When the recoil ejection of SiI from the surface of Si(111) with singly terminated top-layer atoms (0.9 per nm² carrying I instead of H, any others keeping H) (outward momentum normal to the surface imparted to the entire SiI moiety, attached via 3 Si–Si bonds with its Si lying 2.49 Å beneath the topmost atom, 1.15 nm² simulation cell, 0 K) is calculated with RPBE on r2SCAN geometries (remark: the same calculation in r2SCAN missed its lab check on differences between elements' cohesive energies), the frozen-fragment dissociation energy for loss of neutral SiI is 5.32 eV. When the recoil ejection of Hf from the surface of rearranged form of bare monoclinic HfO2(001), then modified (O replaced by S: 2.8 per nm²) (kick along the outward normal to the Hf atom, which has 4 Hf-O and 2 Hf-S bonds to the surface and lies 1.16 Å below the highest atom, 1.06 nm² cell at 0 K) is calculated with HSE06 on r2SCAN geometries (remark: not checked against measurements), the unrelaxed removal energy of neutral Hf (all atoms fixed) is 21.95 eV.